r2SCAN+rVV10 shifted to the HSE06 gap gives RbY₅Se₈ (C2/m) a calculated blueshift of the absorption onset from the bandgap of 0.31 eV, a direct absorption edge (α = 10 μm⁻¹) of 3.36 eV, an absorption coefficient at 589 nm from direct transitions of 0.00 per μm and an ideal PCE at 0.5 μm absorber thickness (direct transitions only) of 6.1 %. r2SCAN meta-GGA predicts that ScCoCuIn (F4̄3m) has a L* value of 72, a colour parameter a* of 5, a yellowness (b*) of 1 and a CIELAB chroma of 5.